## AgBiF4 [#141], (001) biaxial strain, ε = +2.4%
HSE06 hybrid DFT results
remark: without LO-TO splitting
top optical phonon: 414 cm⁻¹

## RhPt2Al3 [#123]
vdW-DF3-opt1 results
density of states within about 0.4 eV of the Fermi level: 0.400 states/eV per atom

## NbCoPd [#44]
HSE06 hybrid DFT results
remark: doubtful
density of states within about 0.4 eV of the Fermi level: 0.357 states/eV per atom
highest zone-centre vibration of the computed cell: 240.4 cm⁻¹

## AgAlSiSe4 [#82]
r2SCAN meta-GGA results
calculated band gap: 2.3 eV

## SiPt [#221]
DFT (PBEsol) results
density of states within about 0.4 eV of the Fermi level: 0.367 states/eV per atom

## BaAg2SeTe [#156]
TASK results
hole mass (harmonic mean over directions): 0.369 m_e

## CaO2 [#33], (001) biaxial strain, ε = -3%
r2SCAN+D3(BJ)-ATM results
volume: 12 Å³ per atom

## Sn4STe3 [#166]
PET-OMAD-S (machine-learned potential) results
energy of formation: -0.3 eV per atom

## Ta10NiPt [#12]
r2SCAN meta-GGA results
density of states within about 0.4 eV of the Fermi level: 0.873 states/eV per atom
highest zone-centre vibration of the computed cell: 189.3 cm⁻¹

## Cu2InAlS4 [#121], uniaxial [001] strain of -4.5%, laterally clamped
r2SCAN meta-GGA results
remark: without LO-TO splitting
top optical phonon: 476 cm⁻¹

## MgZnPt2O6 [#146]
DFT (PBEsol) results
hole mass (harmonic mean over directions): 1.843 m_e
shear modulus (Hill average): 83.32 GPa
Young's modulus (Hill average): 220.2 GPa
highest zone-centre vibration of the computed cell: 626.0 cm⁻¹
energy of mixing from MgPtO3 and ZnPtO3 in the R3c structure: 1.963 meV/atom
Poisson's ratio (Hill average): 0.322

## Cu3ZnAl2 [P4/mmm]
r2SCAN+rVV10 results
energy of formation: -0.2 eV per atom